Computed values

MnPd3Ge2 in Pmc21 / r2SCAN / maximum on-site magnetic moment: 4.00 Bohr magnetons / magnetization: 0.51 T / absolute spin polarisation at the Fermi level: 24 % / E(lowest non-FM order) − E(FM): 8 meV per magnetic atom
Ca2PtAg in P2_1/m / r2SCAN / E_f: -0.68 eV atom⁻¹
cubic RuSe2 / Boltzmann equation in r²SCAN / r2SCAN BTE coherent share of κ_lat at room temperature: 1.11 % / r2SCAN Boltzmann-transport lattice thermal conductivity anisotropy (highest/lowest direction) at room temperature: 1.00 / r2SCAN BTE phonon thermal conductivity κph in the direction of poorest heat conduction at room temperature: 22.23 W/m·K / average relative linewidth ⟨Γ/ω⟩ at room temperature from the r2SCAN phonon Boltzmann equation: 0.17 % / direction-averaged lattice contribution to the thermal conductivity at room temperature from Boltzmann transport theory at the r2SCAN level: 22.23 W/m·K
PbTi2O5 in Pmmn / r2SCAN / volume: 13.8 Å³/atom
LiCuGa2Te4 in I-4 / r²SCAN+rVV10 / largest eigenvalue of κ_lat (r2SCAN, phonon BTE, T = 300 K): 7.90 W/m·K
BiAl(BO3)2 in C2 / r2SCAN / static εr: 6.9
RaCaCu2O4 in P4/mmm, temperature: 300, grain: 50, mass of: Ca, mass: 87.6 / Boltzmann equation in r²SCAN+U, with Ca's mass set to 87.6 (remark: without scattering by spins) / b-axis κL at room temperature (r2SCAN+U, phonon BTE, one element's mass altered): 5.51 W/m·K / κph ∥ c (300 K, phonon BTE, r2SCAN+U, mass of one atomic species changed): 2.55 W/m·K / orientation-averaged lattice thermal conductivity κ_lat with boundary scattering in 50 nm grains and a modified mass for one element (r²SCAN+U, BTE, T = 300 K): 3.08 W/m·K
CoCu3Al6 in P3m1 / r2SCAN / E_f: -0.31 eV atom⁻¹
inverse perovskite Sc3InN / r²SCAN with the coupling to phonons / electronic heat capacity coefficient calculated with r2SCAN, after any correction for spin-orbit interaction: 6.52 mJ/(mol K²)
Chevrel-phase SmMo6S8 / r²SCAN, for the best-conducting or the mean polarisation (remark: above a zero of ε1 at 0.53 eV that is too damped to count) / Epl of the lowest plasmon mode (best-conducting or average polarization): 20.92 eV
SnGeTe2 in Pm / HSE06 / calculated band gap: 0.25 eV
Heusler Co2MnGa in Fm-3m / r²SCAN, for the best-conducting or the mean polarisation (remark: above a zero of ε1 at 0.93 eV that is too damped to count) / Epl of the lowest plasmon mode (best-conducting or average polarization): 16.21 eV